Task: estimate the a mean-field microkinetic model on optB88-vdW//rev-vdW-DF2 (worse than guessing on published processes) result for thermal ALD of Ru on Ru(0001) from Ru(CH2CHCHCH2)(CO)3, then HCHO (doses: 10 Pa for 2 s then 100 Pa for 10 s, with 5 s purges) (remark: this model missed its lab check; the precursor already loosens a ligand as it lands; the model has no sink for the precursor's carbon, so any that stays limits growth; no growth of Ru, with solid C favoured; that may be false, as this functional puts deposition too far uphill).
Answer: net number of Ru atoms deposited per unit area per cycle at 100 °C 0.00 atoms/nm², net number of Ru atoms deposited per unit area per cycle at 200 °C 0.00 atoms/nm², net number of Ru atoms deposited per unit area per cycle at 300 °C 0.038 atoms/nm² and net number of Ru atoms deposited per unit area per cycle at 400 °C 0.088 atoms/nm²

Q: What does a mean-field microkinetic model on r2SCAN+rVV10//rev-vdW-DF2 (worse than guessing on published processes) give for thermal ALD of RuSi using RuF5 followed by SiH4 on Ru/Si-terminated CsCl-type RuSi(110) (doses: 10 Pa for 2 s then 100 Pa for 10 s, with 5 s purges) (remark: this model missed its lab check; some by-products' volatility is assumed; saturation is unsure, as dense layers rebuild the surface; self-limited growth, off the film's composition; the amount may depend on the film's assumed reach)?
A: The net number of Ru atoms deposited per unit area per cycle at 200 °C is 12 atoms/nm², the net number of Si atoms deposited per unit area per cycle at 200 °C is 17 atoms/nm², the net number of Ru atoms deposited per unit area per cycle at 300 °C is 11 atoms/nm², the net number of Si atoms deposited per unit area per cycle at 300 °C is 16 atoms/nm², the net number of Ru atoms deposited per unit area per cycle at 400 °C is 9.5 atoms/nm² and the net number of Si atoms deposited per unit area per cycle at 400 °C is 14 atoms/nm².